[Cu(C7H6N2)(H2O)5]²⁺ in aqueous solution, octahedral, doublet, ligand bound by 1 ring N, protonated at ring N; ligand, in any protonation state: benzimidazole by B3LYP-D4/C-PCM with 12 explicit outer waters → mean bond length from Cu to the ligand's ring N 1.997 Å, mean bond length from Cu to water 2.190 Å, number of hydrogen bonds donated to the outer waters 10, number of hydrogen bonds accepted from the outer waters 3